Calculated properties

MgZnGa (C2/m), (20-1) surface
functional: r2SCAN meta-GGA
workfunction: 3.80 eV

ZrIrSi (013) surface (Pnma)
functional: r2SCAN meta-GGA
workfunction: 4.14 eV

TbAl4 (001) surface (Imma)
functional: r2SCAN meta-GGA
workfunction: 4.06 eV

ScZr2Ni (Cmcm), (021) surface, no spin
functional: r2SCAN meta-GGA
workfunction: 3.17 eV

TiNbOs (Cmcm), (021) surface
functional: r2SCAN meta-GGA
workfunction: 3.47 eV

Zr3SiO (Cmcm), (132) surface
functional: DFT (PBEsol)
workfunction: 3.53 eV

Ti6BN3 (10-2) surface (P21/m)
functional: r2SCAN meta-GGA
workfunction: 4.54 eV

In4Se3S2 (C2/m), (201) surface
functional: r²SCAN+rVV10
workfunction: 4.78 eV

Co13Ir2 (P-1), (023) surface
functional: r2SCAN meta-GGA
workfunction: 5.13 eV

Ta2NbPd3 (011) surface (Pmma)
functional: r2SCAN meta-GGA
workfunction: 4.63 eV

Zr4O (01-15) surface (R-3)
functional: DFT (PBEsol)
workfunction: 3.38 eV

MoIr2 (310) surface (Cmcm)
functional: r2SCAN meta-GGA
workfunction: 4.82 eV